Calculated properties

LaAl2Si2 (I4/mmm), neutral silicon-on-aluminum antisite defect, 45-atom cell, from the pure elements; WC (remark: doubtful: it includes the strain energy of another functional's geometry); defect formation energy: 0.8 eV